DFT results

formula & symmetry & case & theory & remark & calculated band-gap energy [eV] & lab value \\
\hline
Ge1 Si3 W2 & Amm2 & (010)-oriented surface, film thickness 6.9 Å & PW91 & - & 0.00 & - \\
MgZnSe2 & P3m1 & (11-20) surface, 8.3 Å film & HSE06+D4 & - & 3.34 & - \\
FeNiP4 & P2/m & (110) surface, 10.0 Å film & DFT (PBEsol) & doubtful & 0.00 & - \\
purple plague (AuAl2) & Fm-3m & (111)-oriented surface, film thickness 3.5 Å & DFT (r2SCAN) & - & 0.00 & bulk AuAl2 (Fm-3m): band gap 0 eV (a metal, no gap) \\